Calculated properties

At the DFT (PBE) level, ordered Hf0.25Zr0.75SiO (space group I4mm, #107) (remark: doubtful: it includes the strain energy of another functional's geometry) shows an E_f of -1.8 eV per atom.
According to revPBE, LiInTe2 (space group P-4m2, #115) has an E_f of -0.7 eV per atom.
According to PBE+D3(BJ), CdZnCl4 (space group C2/m) has an E_f of -1.2 eV per atom.
At the DFT (PBEsol) level, 3R-CuInO2 shows an E_f of -1.2 eV per atom.
According to DFT (PBEsol), Hf2W2NbN5 (space group Cm, #8) has an E_f of -1.1 eV per atom.
At the DFT (PBE) level, KScTi2O6 (space group Amm2) shows an E_f of -2.9 eV per atom.
At the r2SCAN meta-GGA level, Ba2SbTaO6 (space group R-3, #148) (remark: doubtful: it includes the strain energy of another functional's geometry) shows an E_f of -2.7 eV per atom.
At the r2SCAN meta-GGA level, Ni3Au3Sn2 (space group R-3m, #166) shows an E_f of 0.0 eV per atom.
At the PET-OMAD-S (machine-learned potential) level, Sn2GeSeTe2 (space group P-3m1) shows an E_f of -0.3 eV per atom.
At the PET-MAD-S 1.6 (machine-learned potential) level, Pb3SiGe4 (space group P-43m, #215) shows an E_f of 0.2 eV per atom.
According to DFT-LDA, AlB2N3 (space group Cmcm, #63) (remark: doubtful: it includes the strain energy of another functional's geometry) has an E_f of -1.2 eV per atom.
At the DFT-LDA level, BaMg4Si3 (space group P4/mmm, #123) (remark: doubtful: it includes the strain energy of another functional's geometry) shows an E_f of -0.3 eV per atom.
According to PET-MAD-S 1.6+D3(BJ) (machine-learned potential), ordered Ba0.75Ca0.25F2 (space group Pm-3m, #221) has an E_f of -4.2 eV per atom.
According to PET-MAD-S 1.6 (machine-learned potential), ordered PbS0.75Se0.25 (space group Imm2, #44) (remark: doubtful: it includes the strain energy of another functional's geometry) has an E_f of -0.7 eV per atom.
According to DFT (PBE), Y2ScBN4 (space group I4/mmm) has an E_f of -0.6 eV per atom.
At the r2SCAN meta-GGA level, Pb2RuSnO6 (space group I4/m, #87) (remark: doubtful: it includes the strain energy of another functional's geometry) shows an E_f of -1.4 eV per atom.
According to rSCAN, Ge2BiSbTe5 (space group Cm, #8) (remark: doubtful: it includes the strain energy of another functional's geometry) has an E_f of -0.1 eV per atom.
At the PET-MAD-S 1.6 (machine-learned potential) level, MgAl2As2 (space group R-3m, #166) shows an E_f of -0.5 eV per atom.
At the PBE+rVV10L level, Ge2BiSb3Te8 (space group Cm) (remark: doubtful: it includes the strain energy of another functional's geometry) shows an E_f of 0.0 eV per atom.
At the DFT (PBEsol) level, ZrTiMoSi6 (space group P2, #3) shows an E_f of -0.6 eV per atom.
At the DFT (PBE) level, RbCuVN2 (space group P-4m2, #115) (remark: doubtful: it includes the strain energy of another functional's geometry) shows an E_f of -0.2 eV per atom.
At the PET-OMAD-S (machine-learned potential) level, HgZn2SeTe2 (space group P3m1) shows an E_f of -0.4 eV per atom.
At the SCAN level, V2GeO (space group Cmmm, #65) (remark: doubtful: it includes the strain energy of another functional's geometry) shows an E_f of -0.9 eV per atom.
According to PET-MAD-S 1.6 (machine-learned potential), Ti4ZrN5 (space group Immm) has an E_f of -1.9 eV per atom.
According to DFT (PBE), BaHfH6 (space group R-3m) has an E_f of -0.2 eV per atom.
According to DFT (PBEsol), RuCrCN (space group P6_3mc, #186) has an E_f of 0.1 eV per atom.
According to PET-OMat-S (machine-learned potential), Mg2PbPBr3 (space group P4/mmm) has an E_f of -0.9 eV per atom.
According to MACE-MPA-0 (machine-learned potential), Sn2C (space group P3m1, #156) has an E_f of 0.6 eV per atom.
At the DFT (PBEsol) level, ordered MgSn0.5Ge0.5O3 (space group R3, #146) (remark: doubtful: it includes the strain energy of another functional's geometry) shows an E_f of -2.2 eV per atom.
According to DFT (PBE), HfNbO4 (space group I4_1/a, #88) has an E_f of -2.8 eV per atom.
According to PBE+D3, Ga10P8SbAs (space group Pm) (remark: doubtful: it includes the strain energy of another functional's geometry) has an E_f of -0.4 eV per atom.
According to DFT-LDA, Ag3Cu3In2 (space group Pm) has an E_f of 0.0 eV per atom.